L21 AlCo₂Mn by PBEsol+DMFT => max. long-lived d moment (PM state) 3.190 Bohr magnetons, maximum equal-time d-shell moment 3.424 Bohr magnetons
(0001)-oriented rhombohedral Ni₂Fe₂Mn surface in R-3m, #166, t_film = 4.0 Å by hybrid DFT (HSE06) => maximum local spin moment 4.037 Bohr magnetons
monoclinic zinc tungstate in P2/c, #13, substitutional Ga impurity at the W site, Ga doping level: 25% by hybrid DFT (HSE06) => calculated width of the largest electronic gap close to EF 1.801 eV, calculated energy gap between occupied and unoccupied states 0.338 eV, total spin magnetic moment of the cell 3 Bohr magnetons, maximum local spin moment 0.846 Bohr magnetons
monoclinic Ni₂LaMgAs₂ in C2/m, #12, substitutional In impurity at the Mg site, 1 out of 4 by PET-OMat-S (machine-learned potential) => substitution energy E_sub 1.38 eV
(010)-oriented orthorhombic TaAgRb₂S₄ surface in Fddd, #70, t_film = 6.8 Å by DFT (r2SCAN) => E_surf 0.20 J m⁻²
Fr4Zn2Cd2Sb3As in Imm2 by DFT (PBEsol) => formation energy referenced to the P-6m2 phases of Fr₂ZnCdAs₂ and Fr₂ZnCdSb₂ 20.16 meV/atom
AgIn3P2Te2 in P-4m2, Pb substituting for In (next to 2 P and 2 Te), 1 in 12 by PBEsol+D3(BJ) => calculated energy gap between occupied and unoccupied states 0.000 eV
ScNiF5 in C2/c, neutral F interstitial, 28-atom cell by HSE03 (remark: not the ground state) => calculated energy gap between occupied and unoccupied states 0.044 eV, total spin magnetic moment of the cell 9 Bohr magnetons, maximum local spin moment 2.282 Bohr magnetons
orthorhombic Al₂HgInNb₈C₄ in Imm2, #44 by PET-OMat-S (machine-learned potential) => aggregate shear-wave velocity VS 3.446 km s⁻¹, Debye temperature from elastic constants 457.3 K
monoclinic SnNbHf₂S₈ in P2/m, #10 by rVV10 => near-Fermi-level density of states (DOS, window half-width ≈ 0.4 eV) 0.277 states/eV per atom, shear modulus (VRH average) 23.80 GPa, Young's modulus (Voigt–Reuss–Hill average) 59.22 GPa, Poisson's ratio (Voigt–Reuss–Hill average) 0.244
monoclinic AlVO₃ in P2₁/m, #11 by DFT (r2SCAN) (remark: not the ground state) => cell volume per atom 10.8 Å³ per atom
(100)-oriented tetragonal SnTiZr surface in I4/mmm, #139, t_film = 7.9 Å by HISS (remark: doubtful) => maximum local spin moment 1.650 Bohr magnetons
orthorhombic ordered CsMg₀.₅Zn₀.₅TlF₄ in Amm2, #38 by DFT (PBEsol) => E_f -2.52 eV/atom
Mn2Ge in P63/mmc by SevenNet-0 (machine-learned potential) => cell volume per atom 12.8 Å³ per atom
triclinic H₆CdI₂C₂N₂O₂ in P-1, #2, neutral vacancy on the I sublattice, 30-atom supercell, referenced to the pure elements by DFT (LDA) (remark: doubtful: it includes the strain energy of another functional's geometry) => E_f 3.23 eV
trigonal Ti₃Zr₃GeSi₂ in P31m, #157, substitutional Ta impurity at the Ti site, 1 out of 9 by r2SCAN+SOC => near-Fermi-level density of states (DOS, window half-width ≈ 0.4 eV) 0.598 states/eV per atom
trigonal Mn₃Se₄Te₂ in P3m1, #156 by hybrid DFT (HSE06) => maximum local spin moment 3.915 Bohr magnetons
rhombohedral Ga₂In₂N₃As in R3m, #160, neutral vacancy on the N sublattice (next to 1 Ga), 32-atom supercell, referenced to the pure elements by DFT (PBEsol) => E_f 1.32 eV
(010)-oriented monoclinic Au₉Ti surface in C2/m, #12, t_film = 8.0 Å by DFT (PBEsol) => E_surf 1.41 J m⁻²
monoclinic ordered HfTe₁.₅Se₁.₅ in Pm, #6 by rev-vdW-DF2 (remark: doubtful) => near-Fermi-level density of states (DOS, window half-width ≈ 0.4 eV) 0.248 states/eV per atom
Ba2Cu4Zn5 in C2/m, (100) surface, 15.3 Å film by DFT (PBEsol) => E_surf 1.07 J m⁻²
Sr4MoVO8 in Cmmm, neutral Sr vacancy (site 2 of 2), 28-atom cell by DFT (r2SCAN) => avg. 1NN radial relaxation around the defect (+ outward, − inward) 0.098 Å, maximum host-atom displacement 0.212 Å
cubic CuPt₇ in Fm-3m, #225, substitutional Co impurity at the Cu site, 1 out of 4 by hybrid DFT (HSE06) => near-Fermi-level density of states (DOS, window half-width ≈ 0.4 eV) 0.696 states/eV per atom, spin polarisation of the electronic states near the Fermi level -14.85 %, total spin magnetic moment of the cell 11.97 Bohr magnetons, maximum local spin moment 2.550 Bohr magnetons
double half-Heusler InNi₂Ti₂Sb by DFT (PBEsol) => cell volume per atom 16.8 Å³ per atom